Calculated properties

Crystal & Theory & Calculated band gap [eV] & experimental value \\
\hline
rhombohedral indium oxide & HSE & 2.43 & optical gap = 3.7 eV (corundum (α)) \\